[DFT-PBE] HfTiSi2 [#11], (010) surface plane, 7.4 Å film (remark: doubtful: it includes the strain energy of another functional's geometry): surface formation energy = 1.89 J/m2
[r2SCAN+rVV10] InP, (110)-oriented film, about 10 Å thick: ionisation energy = 5.41 eV
[vdW-DF-C09] CoCuAl2 [Pmc21] (remark: doubtful: it includes the strain energy of another functional's geometry): E_form = -0.32 eV atom⁻¹
[rev-vdW-DF2] Ge2BiSb3Te8 [Pm], sheet, 1 layer: directionally averaged hole effective mass (harmonic mean) = 0.328 m_e
[DFT-HSE06] rock salt CsI, (001) surface plane, 15.3 Å film: calculated minimum direct energy gap = 4.916 eV; vs experiment: CsI (Pm-3m): band gap 6.0 eV (approximate, undoped)
[LAK] Al4TaNb3O16 [#71], V_Al⁰ (site 1 of 2), 24-atom cell: calculated max. energy gap near EF = 1.909 eV, calculated highest occupied to lowest unoccupied eigenvalue gap = 0.000 eV
[DFT-PBEsol] cubic ZnS, (110) surface plane, 5.7 Å film: surface formation energy = 0.56 J/m2
[DFT-PBE] zinc blende HfC: calculated bandgap energy = 0.27 eV
[DFT-PBEsol] PdPtTe2Se2 [#156], V_Pt⁰, 24-atom cell: avg. 1NN radial relaxation around the defect (+ outward, − inward) = 0.099 Å, maximum host-atom displacement = 0.206 Å
[DFT (LDA)] InAlAsSb [#156], (11-20) surface plane, 6.4 Å film: E_vac − E_CBM = 4.79 eV
[revPBE] PtPdSi2 [Pmc21], (110) surface, 9.2 Å film: N(E) within ~0.2 eV of EF = 0.349 states/eV per atom
[DFT-PBE] monoclinic ZrO2 [#14], S_O (4-fold site), 1 in 16: substitution energy = 4.43 eV
[SevenNet-0+D3(BJ) (machine-learned potential)] MgCdIn4O8 [#216]: E_form = -1.75 eV atom⁻¹
[DFT-PBEsol] MgI2, V_I⁰ in a sheet, 36-atom cell: total spin magnetic moment of the cell = 1 μ_B, maximum local spin moment = 0.030 μ_B
[MACE-MPA-0 (machine-learned potential)] Cd2Hg3Zn3S8 [P3m1]: K0 = 54 GPa
[optB86b-vdW] cristobalite-like GeSe2 [#122], (110) surface plane, 6.1 Å film: E_vac − E_CBM = 4.38 eV